Computed values

Calculations on Zn₃STeSe [Cc, #9] with PET-MAD-S 1.6 (machine-learned potential) yield a volume of 23 Å³/atom.
With r2SCAN+D3(BJ)-ATM, we obtain for CuZr₂Si₄ [Cmcm, #63] a volume of 16 Å³/atom.
Calculations on Sn₂Hg₂Sr₃ [Immm, #71] with DFT (PBEsol) yield a volume of 31 Å³/atom.
With PET-MAD-S 1.6 (machine-learned potential), we obtain for ordered La₄PtSeTe₀.₅S₁.₅ [C2/m, #12] a volume of 28 Å³/atom.